Formula & Case & Theory & Remark & Result \\
\hline
gas-phase reaction Zn(C2H5)I → ZnHI + C2H4 & - & transition-state theory on ωB97M(2)//PBE0-D3(BJ) with Lindemann falloff & the same calculation in ωB97M-V missed its lab check on main-group rates & base-10 logarithm of the reaction rate constant in s⁻¹ at 300 °C in N2 at 100 Pa -6.3 \\
amorphous SiO2 containing one OH for every six silicon atoms (simulated as Si36O75H6) & reaction Si-O + H2O → Si-OH + H-O of one molecule with one Si-O bond, one bond chosen as representative, 1.61 Å long, coordination 4 O at the attacked Si and 2 Si at the leaving O, angle at that O 171° & transition-state theory on r2SCAN+rVV10 & not checked against measurements; the glass is a bond-switching model; may be several orders of magnitude too high; rough, as the saddle's unstable mode wasn't resolved; no tunnelling or back reaction & log10 of the rate constant in s⁻¹ from the pre-reaction complex at 25 °C -14.3; log10(r/s⁻¹) for the per-bond rate r at 25 °C and an equilibrium gas pressure of 1 bar -15.9 \\
gas-phase reaction PtO2 → Pt + O2 & - & transition-state theory on ωB97M-V//PBE0-D3(BJ) with Lindemann falloff & this method missed its lab check on main-group rates; unsure, as CCSD(T) disagrees; spin-contaminated & base-10 logarithm of the reaction rate constant in s⁻¹ at 300 °C in N2 at 100 Pa -20.1 \\
gas-phase reaction CH3NH2 → CH2NH + H2 & - & transition-state theory on PBE0-D3(BJ) with Lindemann falloff & the same calculation in ωB97M-V missed its lab check on main-group rates & base-10 logarithm of the reaction rate constant in s⁻¹ at 300 °C in N2 at 100 Pa -25.0 \\
gas-phase reaction Al(CH3CH(CH2)CH3)F2 → Al(CH3)F2 + CH3CHCH2 & - & transition-state theory on CCSD(T)//PBE0-D3(BJ) with Lindemann falloff & the same calculation in ωB97M-V missed its lab check on main-group rates & base-10 logarithm of the reaction rate constant in s⁻¹ at 300 °C in N2 at 100 Pa -1.6 \\
N out-diffusion at Si-terminated TaSi2(10-12) & 1.0 at./nm² of N, subsurface-to-surface migration between the most stable sites, starting depth up to 2.15 Å & rev-vdW-DF2 + harmonic transition-state theory & not checked against measurements & rate constant at 200 °C expressed as log₁₀(k/s⁻¹) 7.7; rate constant at 300 °C expressed as log₁₀(k/s⁻¹) 8.6; rate constant at 400 °C expressed as log₁₀(k/s⁻¹) 9.3 \\
oxygen ingress at the (110) face of rhodium & O at 1.6 at./nm², from its strongest binding site on the surface to its strongest within 2.15 Å below it & rev-vdW-DF2 + harmonic transition-state theory & - & rate constant at 200 °C expressed as log₁₀(k/s⁻¹) -26.5; rate constant at 300 °C expressed as log₁₀(k/s⁻¹) -19.7; rate constant at 400 °C expressed as log₁₀(k/s⁻¹) -14.9 \\
diffusion of subsurface N toward the W(110) surface & N coverage 5.3 nm⁻² (3 per cell), least strongly bound atom, lowest-energy site at depth 2.15–4.3 Å → lowest-energy subsurface site at depth ≤ 2.15 Å, others stay on the surface & r2SCAN+rVV10 + harmonic transition-state theory on rescaled rev-vdW-DF2 geometries and vibrations & not checked against measurements & rate constant at 200 °C expressed as log₁₀(k/s⁻¹) -1.1; rate constant at 300 °C expressed as log₁₀(k/s⁻¹) 1.4; rate constant at 400 °C expressed as log₁₀(k/s⁻¹) 3.1 \\